DFT results

| Crystal | Case | Theory | Distance from the Si atom to its nearest neighbour, S (charge +2) [Å] | Displacement of the Si atom from the lattice site (charge +2) [Å] | Distance from the Si atom to its nearest neighbour, S (charge 0) [Å] | Displacement of the Si atom from the lattice site (charge 0) [Å] |
|---|---|---|---|---|---|---|
| greenockite (cadmium sulfide) | silicon atom occupying a cadmium lattice site | DD-RSH-CAM | 2.16 | 0.01 | 2.31 | 0.16 |